At the HSE06@PBE level, cubic zirconium oxysulfide (biaxially strained by +1.5% in the (001) plane) shows a calculated energy gap of 3.70 eV.